Simulation summary

Sc2Se (I4/mmm, #139) (on the lattice of Sc2Te) was studied in LDA (VWN), where its N(E) within ~0.2 eV of EF equals 1.021 states/eV per atom. Within DFT-r2SCAN, TiNiSi2 (P4/nmm, #129) is found to have an enthalpy of formation of -0.6 eV atom⁻¹. Within DFT-PBEsol, BeZnS2 (P-4m2, #115) (remark: without LO-TO splitting) is found to have a highest phonon wavenumber at q = 0 (without LO–TO splitting) of 568 cm⁻¹. aluminum orthophosphate (P21, #4) was studied in DFT-HSE06, where its minimum optical phonon frequency ω_min at the Γ point (imaginary modes negative) equals 26.77 cm⁻¹.